## Zr$_{6}$BSi$_{2}$ (space group P$\bar{6}$2m), constrained to the Ti$_{6}$BSi$_{2}$ lattice
r2SCAN+rVV10 results
electronic density of states near the Fermi level (within about 0.2 eV): 0.774 states/eV per atom